rev-vdW-DF2 predicts that the band of the bend of OH bonded to two Zn (mixed with the twist of SiH2 bonded to two O; the higher in wavenumber of 2 such; one mode per cell) at the reacting site after the step O-H* + O-SiH2(NEt2)* → (O)2SiH2* + HNEt2 (earlier: SiH2(NEt2)2 binds at O-H and loses NEt2 as HNEt2) on a-InGaZnO₄ surface at a coverage of 6.9 OH/nm² (lateral cell size 1.2 nm²) (remark: not checked against measurements; one small patch, and a learned potential made the glass; the product may have lower forms) has an infrared intensity (per cell, field normal to the surface) of 4.4 km/mol.